First-principles data

| compound | symmetry | case | method | remark | result |
|---|---|---|---|---|---|
| HfO2(-111) (monoclinic, fluorinated, F coverage 18.3 nm⁻²) | - | C atom (in CH4, which has no bond to the surface; bonded to 4 H) of reacted AlHMe2 (split into CH3Al (on F) and CH4 (with no bond to the surface)), coverage 0.76 per nm² | PBEsol ΔSCF on r2SCAN+rVV10 geometries | not checked against measurements; the surface is metastable, as it has a lower form; other products may be lower | core-level C 1s binding-energy shift (relative to C bonded to 3 H and Al in gaseous AlHMe2) 0.90 eV |
| InAs | F-43m | in shear on (110) along [001], other stresses relaxed | RPBE | - | shear force per unit deformed area at 21% shear strain 6.14 GPa; shear force per unit deformed area at 24.5% shear strain 6.88 GPa; shear force per unit deformed area at 28% shear strain 7.35 GPa; shear force per unit deformed area at 29.8% shear strain 7.14 GPa |
| alpha-AlF3 | R-3c | Co on Al's site, in the growth that favours it most, with chemical potentials relative to the elements of -3.11 eV for Co and -9.88 eV for Al | r2SCAN with HSE06 band edges | not checked against measurements | formation energy at the VBM for charge state +1 -1.45 eV; formation energy at the VBM for charge state 0 0.40 eV; formation energy at the VBM for charge state -1 5.56 eV; defect formation energy with E_F halfway between the VBM and CBM 0.30 eV |
| near-interface carbon interstitial in SiO2/4H-SiC(11-20) | - | 4.6 Å into the amorphous SiO2 from interface 2, bonded to 1 O + 1 Si at charge +2, bonded to 1 O + 2 Si at charge -2 | r2SCAN meta-GGA | one site in one model; a metastable level in HSE06; includes a wider rearrangement of the stack; its rebonding leaves an atom further out short of a bond; not converged with the cell's size; the same calculation in HSE06 missed its lab check | ε(+2/+1) − E_VBM, 4H-SiC 1.12 eV |
| monoclinic ZrO2 | - | substitutional Ga impurity at the Zr site next to a substitutional Si impurity at the Zr site, charge -1, C1 symmetry, local vibrational mode: the highest of 3 | HSE06 at r2SCAN's lattice | its lab check passed, but had no case like this | harmonic wavenumber ν̃ 899 1/cm |
| Ga grain-boundary diffusion in fcc Cu along the Σ5 (210)[001] symmetric tilt boundary | - | - | r2SCAN meta-GGA | this method missed its lab check; may depend on the cell's width | change in diffusion activation energy from bulk to boundary (direction of lowest activation energy) -1.04 eV; Q_gb,min − Q_bulk + E_seg -1.23 eV |
| low quartz (SiO2) | - | substitutional Sn impurity at the Si site next to a substitutional Sn impurity at the Si site, charge -1, spin 1/2, about C1 symmetry, nucleus: O with 1 Si at 1.59 Å and 1 Sn at 1.95 Å, 3.57 Å from the atom with the most spin | PBEsol on HSE06 geometries | a lower, rearranged state exists | ¹⁷O isotropic hyperfine coupling constant -86.2 MHz; ¹⁷O anisotropic HFCC A_aniso (A∥ = A_iso + 2A_aniso) -6.34 MHz; quadrupolar coupling constant χ of oxygen-17 -5.09 MHz; site spin magnetisation (Voronoi-cell integration) 0.061 electrons |
| Ni2Al3 | P-3m1 | substitutional Mo impurity at the Ni site, rich limits set by the pure elements or spontaneous vacancies, ignoring other compounds | optB86b-vdW on r2SCAN geometries | not checked against measurements | solution energy of Mo under Ni-rich conditions, relative to bulk Mo 3.13 eV; solution energy of Mo under Al-rich conditions, relative to bulk Mo 1.58 eV |